DFT results

an α-cristobalite SiO2(101) slab with 4.9 surface F per nm² plus 2 F in place of each of 0.6 O per nm² (simulation cell with a 1.63 nm² cross-section parallel to the surface) was studied in r2SCAN+rVV10 (remark: from a provisional projection), where its initial mean ICOHP of intact Si–O backbonds, surface Si later bonded to 1 added F equals -9.09 eV and its post-modification mean ICOHP of surviving back bonds to O at surface Si bonded to 1 added F equals -9.21 eV.
Within r2SCAN+rVV10, HF/hydroxylated m-HfO2(001), θ(HF) = 1.9 nm⁻², bridging OH before adsorption 7.6 nm⁻² (simulation cell with a 1.05 nm² cross-section parallel to the surface) (remark: from a provisional projection) is found to have an initial mean ICOHP of intact Hf–O backbonds, surface Hf later bonded to 1 added F of -5.05 eV and a post-modification mean ICOHP of surviving back bonds to O at surface Hf bonded to 1 added F of -4.35 eV.